We ran RPBE on Fe2Co3Pt3 in P-4m2 and found that its E<sub>form</sub> is -0.2 eV per atom.

We ran GGA-PBE on chalcopyrite CuAlS2 in I-42d and found that its reciprocal of the direction-averaged inverse hole effective mass is 0.726 m0. When it is measured, the hole mass is 1.1 m_e (single crystal, heavy holes, topmost valence band V1, from exciton translation mass 1.0-1.3, exciton reflectivity analysis).

When Fe<sub>7</sub>Co in #65 (+1.2% [010]/[001] shear strain) is calculated with GGA-PBE, the net magnetization is 2.3 μ_B/atom.

We ran GGA-PBE on Ta<sub>2</sub>ZnGe in #47 and found that its lowest optical phonon frequency at Γ (imaginary shown as negative) is -55.31 cm^-1.

When PtAs<sub>2</sub> in #15 (same cell size and shape as NiAs<sub>2</sub>) is calculated with DFT-LDA, the computed band gap E<sub>g</sub> is 0.4 eV. Experimentally, unstrained PtAs2 (Pa-3) has a band gap of 0.8 eV (polycrystal, thermal gap, approximate, sintered sample, from 700-1000 K data, resistivity vs temperature).

We ran r2SCAN meta-GGA on CaLa<sub>2</sub>Se<sub>4</sub> in #122 (same cell size and shape as CaLa<sub>2</sub>S<sub>4</sub>) and found that its electron band mass is 0.45 m0.

We ran r2SCAN meta-GGA on TaNbN<sub>2</sub> in #174 and found that its density of states N(E) averaged over approximately E<sub>F</sub> ± 0.4 eV is 0.065 states/eV per atom.

When Al<sub>2</sub>S<sub>3</sub> in #9 is calculated with GGA-PBEsol, the electron band mass is 0.50 m0.